Simulation summary

We ran DFT-r2SCAN on CsAsF6 (space group R-3, rhombohedral) and found that its magnetic moment is 0.00 μB per atom. We ran DFT-r2SCAN on BaLaAlHfO6 (space group R3, rhombohedral) and found that its magnetic moment is 0.00 μB per atom.